Simulation summary

crystal, space group, case, method, remark, result
BaAl4O7 (barium aluminum oxide), "Pnma, No. 62", substitutional K impurity at the Ba site, r2SCAN with HSE06 band edges, further charges may be stable, zero-phonon energy for electron capture at a centre of charge 0 4.44 eV; Franck–Condon relaxation energy on electron trapping by the 0 charge state 1.43 eV; mean energy of the phonons coupled to electron capture by a center of charge 0 71 meV; lower bound on the Huang–Rhys factor S for electron capture in charge state 0 20.3; classical barrier for electron capture by multiphonon emission at a center of charge 0 1.58 eV; emission peak energy for radiative electron capture in charge state 0 3.01 eV
paracelsian-type SrGa2Si2O8, -, substitutional Li impurity at the Sr site, r2SCAN with HSE06 band edges, further charges may be stable, zero-phonon energy for electron capture at a centre of charge 0 4.23 eV; Franck–Condon relaxation energy on electron trapping by the 0 charge state 1.30 eV; mean energy of the phonons coupled to electron capture by a center of charge 0 75 meV; lower bound on the Huang–Rhys factor S for electron capture in charge state 0 17.3; classical barrier for electron capture by multiphonon emission at a center of charge 0 1.65 eV; emission peak energy for radiative electron capture in charge state 0 2.93 eV
Mo2SeS3, "P-6m2, No. 187", "vacancy on the S sublattice, 2g (0, 0, 0.31)", r2SCAN+rVV10 with HSE06 band edges, -, zero-phonon line for hole capture in charge state -1 0.88 eV; Franck-Condon shift dFC for capture of a hole by a center of charge -1 0.06 eV; photoluminescence peak energy for radiative recombination of a valence-band hole with the defect in charge state -1 0.82 eV; PL band width W(300 K) for hole capture by the -1 state 0.13 eV
sinoite (Si2ON2), -, substitutional Ga impurity at the Si site, DFT-HSE06, further charges may be stable, zero-phonon energy for electron capture at a centre of charge 0 5.81 eV; Franck–Condon relaxation energy on electron trapping by the 0 charge state 1.08 eV; mean energy of the phonons coupled to electron capture by a center of charge 0 92 meV; lower bound on the Huang–Rhys factor S for electron capture in charge state 0 11.8; classical barrier for electron capture by multiphonon emission at a center of charge 0 5.17 eV; emission peak energy for radiative electron capture in charge state 0 4.73 eV